Simulation summary

According to DSH, a neutral aluminum antisite on the lanthanum site (AlLa) (site 2 of 2) in La2ScAlO6 (R3) (calculated in a cell of 30 atoms) has a calculated widest gap near the Fermi level of 6.379 eV and a calculated gap between filled and empty levels of 6.379 eV. According to DFT-LDA, iridium on the silicon site (IrSi) in orthorhombic SiS2 (Ibam) (1/16 substitution) (remark: doubtful: it includes the strain energy of another functional's geometry) has a substitution energy of 3.5 eV. At the hybrid DFT (HSE06) level, a neutral arsenic antisite on the cobalt site (AsCo) in Sc5Co2As (Fmmm) (calculated in a cell of 32 atoms) shows a density of states within about 0.4 eV of the Fermi level of 0.616 states/eV per atom. At the hybrid DFT (HSE06) level, a (110)-oriented SrAuAs surface (I41md) (12.4 Å thick film) shows a calculated band gap of 0.6 eV. At the SCAN+rVV10 level, a (010)-oriented Mg6S5Se surface (C2/m) (11.1 Å thick film) shows an electron affinity of 3.1 eV. At the DFT (r2SCAN) level, a neutral vacancy on the hydrogen sublattice (VH) (site 2 of 2) in Sr2NiH5 (I4mm) (calculated in a cell of 32 atoms) shows a mean outward shift of the defect site's first shell of neighbours of 0.108 Å and a largest shift of a host atom of 0.193 Å. According to WC, a (10-10)-oriented Y3Pt2AgIn3 surface (P-62m) (13.3 Å thick film) has a density of states within about 0.2 eV of the Fermi level of 0.667 states/eV per atom. At the DFT (PBEsol) level, a (100)-oriented W2IrRh surface (I4/mmm) (9.7 Å thick film) shows a surface energy of 3.7 J/m2. According to AM05, a (11-20)-oriented BaCa2Mg2In2 surface (R-3m) (10.2 Å thick film) has a work function of 2.5 eV. According to DFT (PBEsol), Nb8Ni (I4/mmm) has a density of states within about 0.2 eV of the Fermi level of 0.980 states/eV per atom. According to DFT (PBEsol), a neutral silver antisite on the palladium site (AgPd) in PdAg3 (P63/mmc) (calculated in a cell of 24 atoms) has a density of states within about 0.4 eV of the Fermi level of 0.263 states/eV per atom. At the r2SCAN+SOC level, a (100)-oriented In2AlAs2Sb surface (I-4m2) (8.6 Å thick film) shows a calculated smallest direct gap of 1.037 eV. According to DFT (PBEsol), tantalum on the molybdenum site (TaMo) in majindeite (Mg2Mo3O8) (1/6 substitution) (remark: doubtful: this method may have relaxed the cell to another structure than the given one) has a lattice constant a of 5.804 Å, a lattice constant c of 10.28 Å, a mean distance from the doped site to its 6 nearest neighbours of 2.028 Å and a change in volume per atom of 0.740 %. At the WC level, Hf substituting for Sc in Sc2MnPd9 (P4/mmm) (1 in 4) shows a density of states within about 0.4 eV of the Fermi level of 0.725 states/eV per atom, a spin polarisation near the Fermi level of 4.73 %, a net spin moment of the cell of 8.638 μB and a largest spin moment on one atom of 3.952 μB. According to hybrid DFT (HSE06), a (100) slab of Nb8V2Mo (thickness t ≈ 8 Å (ordered-cell indices), Ta substitution at the outermost V sites) has a density of states within about 0.2 eV of the Fermi level of 0.768 states/eV per atom. According to DFT (PBEsol), CaMgNbN3 (C2) has a mean electron mass of 0.56 m_e. According to DFT-LDA, tin on the aluminum site (SnAl) (site 2 of 3) in Ga5Al3AsSb7 (Pmm2) (1/6 substitution) has a calculated gap between filled and empty levels of 0.000 eV. At the PBEsol+DMFT level, cobalt on the ruthenium site (CoRu) in RuAgCuO4 (Imma) (1/4 substitution) shows a largest lasting moment of a d shell in the paramagnet of 2.014 μB and a largest instantaneous moment of a d shell of 2.449 μB. According to hybrid DFT (HSE06), a neutral interstitial hydrogen atom (H_i) in TaAu4 (C2/m) (Au-rich limit, 30-atom supercell) (remark: doubtful: it includes the strain energy of another functional's geometry) has a defect formation energy of 0.9 eV. At the DFT (PBEsol) level, In substituting for Ga in LaAuGa2 (R-3m) (1 in 16) shows a density of states within about 0.4 eV of the Fermi level of 0.473 states/eV per atom. According to DFT-LDA, NaTi5Se8 (C2/m) has a density of states within about 0.4 eV of the Fermi level of 0.713 states/eV per atom. According to SCAN+rVV10, Sb2AsS2 (C2/m) has a calculated smallest direct gap of 0.496 eV. At the DFT (r2SCAN) level, a (010)-oriented CaCuIn2 surface (Cmcm) (10.6 Å thick film) shows a surface energy of 0.7 J/m2. At the DFT (r2SCAN) level, a neutral hafnium antisite on the zinc site (HfZn) in ScHfRhZn (F-43m) (calculated in a cell of 32 atoms) shows a mean outward shift of the defect site's first shell of neighbours of 0.039 Å and a largest shift of a host atom of 0.059 Å.